First-principles data

## a 3-atom Zn cluster on bare θ-TaN(0001), ending in Ta, unreacted with the surface
DFT-PBEsol results
remark: the same calculation in r2SCAN+rVV10 missed its lab check; the heaped form may be barely stable, or a saddle
energy of the heaped or upright form less the flat-lying form: 1.31 eV

## bare p(2×2)-reconstructed Si₀.₅Ge₀.₅(100) with buckled dimers, etch step CH2F2(g) → CH2F (on 1 Ge) + F (on 1 Si) (CH2F2 breaking its C-F bond), 1.22 nm² slab model
rev-vdW-DF2//r2SCAN+rVV10 results
remark: not checked against measurements; one random arrangement of the alloy
adsorption energy before reaction (negative if bound): -0.23 eV
reaction energy (from the separated reactants to the product): -2.18 eV

## CdI2-type HfS₂, Bi_S
r2SCAN+rVV10 results
distance from the Bi atom to its nearest neighbour, Hf (charge +1): 3.15 Å
displacement of the Bi atom from the lattice site (charge +1): 0.64 Å
distance from the Bi atom to its nearest neighbour, Hf (charge 0): 2.99 Å
displacement of the Bi atom from the lattice site (charge 0): 0.54 Å
distance from the Bi atom to its nearest neighbour, Hf (charge -1): 2.87 Å
displacement of the Bi atom from the lattice site (charge -1): 0.50 Å

## polar orthorhombic (Pca21) Hf₀.₅Zr₀.₅O₂ with Y on 12.5% of the cation sites and W on 6.25% of the cation sites, stress-free, single Hf₁₃Zr₁₃Y₄W₂O₆₄ special quasirandom structure, collective polarization reversal through the Pbcm intermediate with oxygen crossing the cation planes
HSE06 on r2SCAN+rVV10 geometries results
calculated band gap (at the transition state): 3.57 eV